DFT results

B3 beryllium selenide by LDA → harmonic average of the effective mass of holes over crystal directions 0.347 m₀, G$_{VRH}$ 56.52 GPa, VRH-averaged elastic modulus E 138.5 GPa, elastic stiffness coefficient c$_{11}$ 138.2 GPa, elastic stiffness coefficient c$_{12}$ 57.00 GPa
trigonal GaB$_{2}$N$_{2}$P (P3m1, trigonal), on the lattice of AlB2N2P by PBE → harmonic average of the effective mass of holes over crystal directions 0.376 m₀
cristobalite-type boron orthophosphate (I$\bar{4}$, tetragonal) by PBEsol+D3 (remark: doubtful) → harmonic average of the effective mass of holes over crystal directions 2.190 m₀
cubic Rb$_{2}$SiF$_{6}$ (rubidium silicofluoride) (Fm$\bar{3}$m, cubic), on the lattice of K2SiF6 by PBE (remark: doubtful) → harmonic average of the effective mass of holes over crystal directions 7.241 m₀